Calculated properties

Compound & Symmetry & Case & Method & Remark & Result \\
\hline
Pt2In3Al & Cmmm & -3% biaxial strain in the (001) plane & PET-MAD-S 1.6 (machine-learned potential) & - & elastic strain energy 15.23 meV atom⁻¹; average in-plane normal stress (+ tensile, − compressive) -4.350 GPa \\
CI4Mg4 & I4/mmm, tetragonal & - & DFT-PBEsol & doubtful: the gap is so narrow that the bands may be inverted & direction-averaged hole mass m_h (harmonic mean) 0.516 m₀ \\
Fe2MnNi5Pd4 & P4mm, tetragonal & biaxially strained by -3.6% in the (110) plane, cell otherwise fixed & DFT-PBEsol & - & mean nearest-neighbour distance 2.458 Å; distance from iron to the closest atom in its first coordination shell 2.365 Å; maximum first-shell bond length around iron 2.624 Å \\
C8HfSi7 & Pm, monoclinic & - & DFT-r2SCAN & - & ε(0) 11.6 \\